DFT results

r²SCAN+rVV10 predicts that Zr(NEtMe)4 adsorbed on α-cristobalite SiO2(101) with 4.9 Si-CH3 per nm² (non-dissociative adsorption, θ = 0.61 nm⁻²) has a shortest nonbonded distance from adsorbate Zr to surface H of 3.42 Å, a largest change in Zr-N bond length on adsorption of -0.018 Å and a largest change in C-H bond length on adsorption of 0.011 Å.